First-principles data

We ran HSE06 + spin-orbit coupling on GaAsSb (Sb fraction 0.75)/InAlAs (In fraction 0.0625) on In0.3Ga0.7As(001) and found that its conduction band step from GaAs0.25Sb0.75 to In0.0625Al0.9375As is -0.108 eV, its valence band step from In0.0625Al0.9375As to GaAs0.25Sb0.75 is 1.25 eV, its calculated bandgap of GaAs0.25Sb0.75 is 0.696 eV and its calculated bandgap of In0.0625Al0.9375As is 1.83 eV. When MgB4(100) covered by TaB2(10-11) is calculated with r2SCAN+rVV10 (remark: this method failed a lab check: work of separation), the work of separation is 1.70 J m-2. When Pd4Al9O16 (space group P-3m1) is calculated with DFT (r2SCAN), the E_f is -2.59 eV/atom. When an Os/ZnS(001) stack is calculated with DFT (r2SCAN), the specific interface energy γi is 2.40 J m-2.